First-principles data

| compound | symmetry | case | functional | remark | CBM effective mass [m_0] |
|---|---|---|---|---|---|
| Ba2SBr2 | R-3m | - | BEEF-vdW | - | 0.87 |
| C10H12P2O8S2 | P-1 | - | HISS | doubtful | 2.41 |
| Ga1 In1 Se3 Te1 Zn1 | P1 | -1.2% uniaxial strain along [100] | DFT-PBEsol | - | 0.12 |
| ilmenite-type ZnSiO3 | R-3 | - | hybrid DFT (HSE06) | - | 0.36 |
| Ag1 Lu1 Mo2 O8 | P-3m1 | at 10 GPa | r2SCAN+SOC | - | 1.71 |
| Al1 In1 Sb2 | P3m1 | - | SCAN | - | 0.05 |
| Br2 Cu1 Fe1 I2 | P1 | - | hybrid DFT (HSE06) | doubtful | 7.08 |
| Ag3 K1 Rb2 Sb2 | R-3m | - | DFT (r2SCAN) | - | 0.35 |
| C1 O2 | R-3c | - | rVV10 | - | 0.71 |
| ZrP2O6H2 | P-3m1 | +1.6% biaxial strain in the (0001) plane, other dimensions held | HLE17 | doubtful | 1.56 |
| C4H12F4O2Se2Sn2 | P-1 | - | r2SCAN+D3(BJ)-ATM | doubtful | 1.61 |
| Ga1 In1 S1 Se1 | Pmn2_1 | +2% biaxial strain in the (001) plane, other dimensions held | DFT (r2SCAN) | - | 0.43 |